Task: estimate the harmonic transition-state theory on r²SCAN+rVV10//rev-vdW-DF2 result for the surface reaction cyclo[C(CH₂CH₃)CH₂CH₂CH₂CH](ads) → cyclo[C(CH₂CH₃)CH₂CH₂CHCH](ads) + H(ads) on Ir(100) (remark: the same calculation in rev-vdW-DF2 missed its lab check on barriers).
Answer: base-10 logarithm of the forward reaction rate constant in s⁻¹ at 200 °C 10.4, base-10 logarithm of the forward reaction rate constant in s⁻¹ at 300 °C 10.9, base-10 logarithm of the forward reaction rate constant in s⁻¹ at 400 °C 11.2, log10 kb (s⁻¹ per site, unit coverages) at 300 °C 4.6 and log₁₀ of the surface reaction probability per collision from the gas phase at 300 °C 0.0

Q: What does harmonic transition-state theory on r²SCAN+rVV10//rev-vdW-DF2 give for the bond-breaking step Si₂H₆* → SiH₃SiH₂* + H* on oxygen-precovered ruthenium (10-15), 8.9 O nm⁻² (1.35 nm² surface supercell) (remark: the same calculation in rev-vdW-DF2 missed its lab check on clean surfaces' barriers; it may split as it lands; the search may have missed a lower arrangement of the layer; the barrier may be too low, as DFT didn't follow the whole path)?
A: The base-10 logarithm of the forward reaction rate constant in s⁻¹ at 200 °C is 12.2, the base-10 logarithm of the forward reaction rate constant in s⁻¹ at 300 °C is 12.4 and the base-10 logarithm of the forward reaction rate constant in s⁻¹ at 400 °C is 12.6.

Task: estimate the harmonic transition-state theory on rev-vdW-DF2 result for the elementary step CH₃CH₂I* → CH₂CH₂I* + H* on PF₃-covered Mo(110) with 3.6 preadsorbed PF₃ per nm² (1.12 nm² surface supercell) (remark: this method missed its lab check on clean surfaces' barriers; the saddle is mainly another motion than the bond's breaking; further bonds break past the saddle).
Answer: base-10 logarithm of the forward reaction rate constant in s⁻¹ at 200 °C 10.5, base-10 logarithm of the forward reaction rate constant in s⁻¹ at 300 °C 10.8, base-10 logarithm of the forward reaction rate constant in s⁻¹ at 400 °C 11.0 and log10 kb (s⁻¹ per site, unit coverages) at 300 °C 6.7

Task: estimate the harmonic transition-state theory on rev-vdW-DF2 result for the surface reaction Mo(HBr)(NH)Br(ads) → Mo(NH)Br(ads) + HBr(ads) on Mo/N-terminated β-Mo₂N(001) (remark: this method missed its lab check on barriers; the program warned about an electronic state).
Answer: base-10 logarithm of the forward reaction rate constant in s⁻¹ at 200 °C 5.9, base-10 logarithm of the forward reaction rate constant in s⁻¹ at 300 °C 7.0 and base-10 logarithm of the forward reaction rate constant in s⁻¹ at 400 °C 7.8

Q: What does harmonic transition-state theory on r²SCAN+rVV10//rev-vdW-DF2 give for the reaction HCOOH* → HCO* + OH* on Rh(111) precovered with 1.9 (Cp) per nm² (1.57 nm² cell) (remark: the same calculation in rev-vdW-DF2 missed its lab check on clean surfaces' barriers; an adsorbed state may be short-lived; the slab's lower magnetic state isn't used)?
A: The base-10 logarithm of the forward reaction rate constant in s⁻¹ at 200 °C is 9.9, the base-10 logarithm of the forward reaction rate constant in s⁻¹ at 300 °C is 10.3 and the base-10 logarithm of the forward reaction rate constant in s⁻¹ at 400 °C is 10.5.

Task: estimate the harmonic transition-state theory on optB88-vdW//rev-vdW-DF2 result for the elementary step SiICH₃* → CH₃* + SiI* over the Si termination of C49-TiSi₂(021) indexed with a < c < b (remark: the same calculation in rev-vdW-DF2 missed its lab check on barriers).
Answer: base-10 logarithm of the forward reaction rate constant in s⁻¹ at 200 °C -1.2, base-10 logarithm of the forward reaction rate constant in s⁻¹ at 300 °C 1.3, base-10 logarithm of the forward reaction rate constant in s⁻¹ at 400 °C 3.0 and log10 kb (s⁻¹ per site, unit coverages) at 300 °C -1.7

Task: estimate the harmonic transition-state theory on optB88-vdW//rev-vdW-DF2 result for the elementary step SiHCl₃* → SiHCl₂* + Cl* on the Ni/Si-terminated NiSi(111) surface precovered by 1.9 acac nm⁻² (1.54 nm² cell, acac: acetylacetonate) (remark: the same calculation in rev-vdW-DF2 missed its lab check on clean surfaces' barriers; the path may rise further; only an estimate, as no saddle converged).
Answer: base-10 logarithm of the forward reaction rate constant in s⁻¹ at 200 °C 6.6, base-10 logarithm of the forward reaction rate constant in s⁻¹ at 300 °C 7.5, base-10 logarithm of the forward reaction rate constant in s⁻¹ at 400 °C 8.1, log10 kb (s⁻¹ per site, unit coverages) at 300 °C -2.2 and log10(reaction probability per collision from the gas) at 300 °C, site blocking by the layer ignored -3.3

Q: What does harmonic transition-state theory on rev-vdW-DF2 give for the reaction Rh(CO)* → Rh* + CO* on Si-terminated MnP-type RhSi(011) (axes b < a < c) precovered with 15.2 Si per nm² (1.58 nm² surface supercell) (remark: this method missed its lab check on clean surfaces' barriers; the surface itself rearranges)?
A: The base-10 logarithm of the forward reaction rate constant in s⁻¹ at 200 °C is 0.7, the base-10 logarithm of the forward reaction rate constant in s⁻¹ at 300 °C is 2.7 and the base-10 logarithm of the forward reaction rate constant in s⁻¹ at 400 °C is 4.1.